CaInTe₂ [No. 123] was studied in r²SCAN+rVV10, where its average net Bader charge per Ca atom equals 1.47 e, its average net Bader charge per In atom equals 0.67 e and its average net Bader charge per Te atom equals -1.07 e.
Within r²SCAN, Au₃Ra₄ [No. 12] is found to have an average net Bader charge per Ra atom of 1.07 e and an average net Bader charge per Au atom of -1.42 e.
Within r²SCAN, Mg3Ru3Ge2Si [P-62m] is found to have an average net Bader charge per Mg atom of 1.63 e, an average net Bader charge per Ru atom of -1.08 e, an average net Bader charge per Ge atom of -0.95 e and an average net Bader charge per Si atom of 0.26 e.
Within r²SCAN, NbWCr4 [F-43m] is found to have an average net Bader charge per Nb atom of 0.93 e, an average net Bader charge per W atom of -0.35 e and an average net Bader charge per Cr atom of -0.15 e.
Within r²SCAN, BaLaAgO3 [P21/m] is found to have an average net Bader charge per Ag atom of 0.42 e, an average net Bader charge per Ba atom of 1.52 e, an average net Bader charge per La atom of 2.09 e and an average net Bader charge per O atom of -1.34 e.
CrF₆MgRb₂ [No. 139] was studied in r²SCAN+U, where its average net Bader charge per Rb atom equals 0.90 e, its average net Bader charge per Mg atom equals 1.79 e, its average net Bader charge per Cr atom equals 1.61 e and its average net Bader charge per F atom equals -0.87 e.
Within r²SCAN+rVV10, Bi₂CuS₅Zr [No. 36] is found to have an average net Bader charge per Bi atom of 1.18 e, an average net Bader charge per Cu atom of 0.49 e, an average net Bader charge per Zr atom of 2.10 e and an average net Bader charge per S atom of -0.99 e.
Within r²SCAN+rVV10, C₁₀H₁₄N₂O₅ [No. 1] is found to have an average net Bader charge per C atom of 0.62 e, an average net Bader charge per H atom of 0.17 e, an average net Bader charge per O atom of -1.19 e and an average net Bader charge per N atom of -1.32 e.
Within r²SCAN, CaGaRh [No. 129] is found to have an average net Bader charge per Ca atom of 1.36 e, an average net Bader charge per Rh atom of -0.93 e and an average net Bader charge per Ga atom of -0.43 e.
Within r²SCAN, CaLaPd₂ [No. 38] is found to have an average net Bader charge per Ca atom of 1.35 e, an average net Bader charge per La atom of 1.40 e and an average net Bader charge per Pd atom of -1.37 e.
Within r²SCAN, Ge₄IrPt [No. 141] is found to have an average net Bader charge per Ir atom of -1.03 e, an average net Bader charge per Pt atom of -1.06 e and an average net Bader charge per Ge atom of 0.52 e.
Within r²SCAN, Ti4MnIr [P4/mmm] is found to have an average net Bader charge per Ti atom of 0.81 e, an average net Bader charge per Mn atom of -1.30 e and an average net Bader charge per Ir atom of -1.86 e.
Hf4GaP [I422] was studied in r²SCAN, where its average net Bader charge per Hf atom equals 0.79 e, its average net Bader charge per Ga atom equals -1.35 e and its average net Bader charge per P atom equals -1.82 e.
Within r²SCAN, Ag₅Al₂Au₅ [No. 12] is found to have an average net Bader charge per Ag atom of 0.09 e, an average net Bader charge per Au atom of -0.81 e and an average net Bader charge per Al atom of 1.82 e.
CaLa₂Te₄Y [No. 10] was studied in r²SCAN+rVV10, where its average net Bader charge per Ca atom equals 1.41 e, its average net Bader charge per La atom equals 1.48 e, its average net Bader charge per Y atom equals 1.70 e and its average net Bader charge per Te atom equals -1.52 e.
Ag₂Ca₅Si₂ [No. 64] was studied in r²SCAN, where its average net Bader charge per Ca atom equals 1.33 e, its average net Bader charge per Ag atom equals -1.45 e and its average net Bader charge per Si atom equals -1.88 e.
Within r²SCAN, Ir₂PdSn₃Y₃ [No. 189] is found to have an average net Bader charge per Y atom of 1.71 e, an average net Bader charge per Ir atom of -1.85 e, an average net Bader charge per Pd atom of -1.10 e and an average net Bader charge per Sn atom of -0.10 e.
Within r²SCAN, PRhSe [No. 198] is found to have an average net Bader charge per Rh atom of 0.15 e, an average net Bader charge per P atom of 0.10 e and an average net Bader charge per Se atom of -0.25 e.
B₂Fe₄MnSi [No. 140] was studied in r²SCAN, where its average net Bader charge per Mn atom equals 0.56 e, its average net Bader charge per Fe atom equals 0.30 e, its average net Bader charge per Si atom equals -0.36 e and its average net Bader charge per B atom equals -0.70 e.
Within r²SCAN, Fe11Ge5 [P4/mmm] is found to have an average net Bader charge per Fe atom of 0.18 e and an average net Bader charge per Ge atom of -0.40 e.
K₂O₄PdPt [No. 38] was studied in r²SCAN, where its average net Bader charge per K atom equals 0.86 e, its average net Bader charge per Pd atom equals 0.94 e, its average net Bader charge per Pt atom equals 1.16 e and its average net Bader charge per O atom equals -0.96 e.
Within r²SCAN, Ga₆La₂Ni₃ [No. 189] is found to have an average net Bader charge per La atom of 1.50 e, an average net Bader charge per Ni atom of -0.72 e and an average net Bader charge per Ga atom of -0.14 e.
Au₄HfMg [No. 12] was studied in r²SCAN, where its average net Bader charge per Mg atom equals 1.65 e, its average net Bader charge per Hf atom equals 1.92 e and its average net Bader charge per Au atom equals -0.89 e.
Mo9Ni7P6 [P-1] was studied in r²SCAN, where its average net Bader charge per Mo atom equals 0.71 e, its average net Bader charge per Ni atom equals -0.12 e and its average net Bader charge per P atom equals -0.92 e.
Within r²SCAN, ScNi2Al4 [Pnma] is found to have an average net Bader charge per Sc atom of 1.47 e, an average net Bader charge per Ni atom of -3.26 e and an average net Bader charge per Al atom of 1.26 e.
Within r²SCAN+U+rVV10, LiTiBr4 [P2/m] is found to have an average net Bader charge per Li atom of 0.90 e, an average net Bader charge per Ti atom of 1.80 e and an average net Bader charge per Br atom of -0.68 e.
BeCsI₃ [No. 12] was studied in r²SCAN+rVV10, where its average net Bader charge per Cs atom equals 0.83 e, its average net Bader charge per Be atom equals 1.62 e and its average net Bader charge per I atom equals -0.82 e.
AlCoMg₃₀O₃₂ [No. 123] was studied in r²SCAN+U, where its average net Bader charge per Mg atom equals 1.74 e, its average net Bader charge per Co atom equals 0.68 e, its average net Bader charge per Al atom equals 2.57 e and its average net Bader charge per O atom equals -1.74 e.
InRh₃ [No. 139] was studied in r²SCAN, where its average net Bader charge per Rh atom equals -0.26 e and its average net Bader charge per In atom equals 0.79 e.
Within r²SCAN, Ba₂GaPdZn₆ [No. 166] is found to have an average net Bader charge per Ba atom of 1.21 e, an average net Bader charge per Pd atom of -0.99 e, an average net Bader charge per Zn atom of -0.14 e and an average net Bader charge per Ga atom of -0.57 e.
Within r²SCAN+rVV10, Te₆Zr₅ [No. 164] is found to have an average net Bader charge per Zr atom of 1.38 e and an average net Bader charge per Te atom of -1.15 e.
Within r²SCAN, Ni₈Rh₆Ta [No. 2] is found to have an average net Bader charge per Ta atom of 1.50 e, an average net Bader charge per Ni atom of 0.07 e and an average net Bader charge per Rh atom of -0.34 e.